Calculations on Y2Sc4C3Bi3 (space group C2/c) with r2SCAN yield an average volume of yttrium atoms by Bader partitioning of 15.5 Å³, an average volume of scandium atoms by Bader partitioning of 11.2 Å³, an average volume of carbon atoms by Bader partitioning of 19.9 Å³ and an average volume of bismuth atoms by Bader partitioning of 35.3 Å³.
Calculations on Ba₂SrGa₂ (space group Immm) with r2SCAN yield an average volume of barium atoms by Bader partitioning of 32.7 Å³, an average volume of strontium atoms by Bader partitioning of 27.2 Å³ and an average volume of gallium atoms by Bader partitioning of 44.1 Å³.